Computed values

Q: What does r²SCAN give for the Co-Cu-Ag compound CoCuAg$_2$ in P4/mmm, No. 123 (remark: doubtful: it includes the strain energy of another functional's geometry)?
A: The E$_{form}$ is 0.30 eV/atom.

Q: What does MACE-MPA-0 (machine-learned potential) give for gold gallium selenide (AuGaSe$_2$) in P4/nmm, No. 129 (remark: doubtful: it includes the strain energy of another functional's geometry)?
A: The E$_{form}$ is -0.18 eV/atom.

Q: What does PBEsol give for lithium hydride (Li$_2$H) in P$\bar{3}$m1, No. 164?
A: The E$_{form}$ is -0.26 eV/atom.

Task: estimate the PET-OMat-S (machine-learned potential) result for Na3SrYSe4 in P-43m.
Answer: E$_{form}$ -1.28 eV/atom

Task: estimate the MACE-MPA-0 (machine-learned potential) result for lead copper cadmium oxide (Pb$_2$CuCdO$_4$) in P4/mmm, No. 123.
Answer: E$_{form}$ -0.89 eV/atom

Task: estimate the PBE result for magnesium cadmium oxide (MgCd$_5$O$_6$) in P3m1, No. 156.
Answer: E$_{form}$ -1.25 eV/atom

Task: estimate the PBEsol result for indium gallium arsenide (In$_2$GaAs$_3$) in P3m1, No. 156 (P3m1 order with 17% unlike pairs) (remark: doubtful: it includes the strain energy of another functional's geometry).
Answer: E$_{form}$ -0.19 eV/atom

Task: estimate the SCAN result for WP in P63mc (remark: doubtful: it includes the strain energy of another functional's geometry).
Answer: E$_{form}$ 0.22 eV/atom

Task: estimate the PET-OMat-S (machine-learned potential) result for yttrium scandium indium nitride (YSc$_3$InN$_5$) in Cmcm, No. 63.
Answer: E$_{form}$ -1.42 eV/atom

Task: estimate the RPBE result for lithium tungsten sulfide (LiW$_3$S$_6$) in P$\bar{3}$m1, No. 164 (remark: doubtful: it includes the strain energy of another functional's geometry).
Answer: E$_{form}$ -0.46 eV/atom

Task: estimate the PET-OMat-S (machine-learned potential) result for Mo2SSe3 in P3m1 (remark: doubtful: it includes the strain energy of another functional's geometry).
Answer: E$_{form}$ -0.70 eV/atom

Q: What does PET-OMAD-S (machine-learned potential) give for GeS (germanium(II) sulfide) in P6$_3$mc, No. 186 (remark: doubtful: it includes the strain energy of another functional's geometry)?
A: The E$_{form}$ is -0.12 eV/atom.
Experiment gives GeS (orthorhombic, Pnma) a formation enthalpy of -69 kJ/mol.

Q: What does PBE+U give for cesium manganese zirconium fluoride (Cs$_2$Mn$_3$ZrF$_{12}$) in R$\bar{3}$m, No. 166?
A: The E$_{form}$ is -3.33 eV/atom.

Task: estimate the PBEsol+D3 result for the Rb-Au-Al compound RbAu$_4$Al$_6$ in P$\bar{6}$m2, No. 187 (remark: doubtful: it includes the strain energy of another functional's geometry).
Answer: E$_{form}$ -0.38 eV/atom

Task: estimate the PBE result for Ti$_3$Mo$_3$C$_2$N$_4$ in P$\bar{3}$m1, No. 164 (remark: doubtful: it includes the strain energy of another functional's geometry).
Answer: E$_{form}$ -0.59 eV/atom

Task: estimate the PBEsol result for the Pt-Co-Ni compound PtCo$_2$Ni in P4/mmm, No. 123 (remark: doubtful: it includes the strain energy of another functional's geometry).
Answer: E$_{form}$ -0.04 eV/atom

Q: What does MACE-MPA-0 (machine-learned potential) give for niobium sulfide (Nb$_2$S$_5$) in C2/m, No. 12?
A: The E$_{form}$ is -0.59 eV/atom.

Task: estimate the SCAN result for BiSbSe$_4$ in P$\bar{6}$m2, No. 187 (remark: doubtful: it includes the strain energy of another functional's geometry).
Answer: E$_{form}$ 0.07 eV/atom

Task: estimate the LDA result for platinum gold silicide (PtAuSi$_2$) in P2$_1$/m, No. 11 (remark: doubtful: it includes the strain energy of another functional's geometry).
Answer: E$_{form}$ -0.25 eV/atom

Task: estimate the r²SCAN result for InAl2BSb4 in P3m1.
Answer: E$_{form}$ 0.08 eV/atom

Q: What does PBE+U give for Cs2Li3FeO4 in Ibam?
A: The E$_{form}$ is -1.86 eV/atom.

Q: What does PET-MAD-S 1.6 (machine-learned potential) give for a nanosheet of Bi$_3$SbS$_6$?
A: The E$_{form}$ is -0.38 eV/atom.

Q: What does RPBE give for calcium lead titanium oxide (CaPbTi$_2$O$_6$) in P4/mmm, No. 123?
A: The E$_{form}$ is -2.63 eV/atom.

Task: estimate the PBEsol result for Au$_2$GeS$_3$ in Imm2, No. 44.
Answer: E$_{form}$ -0.05 eV/atom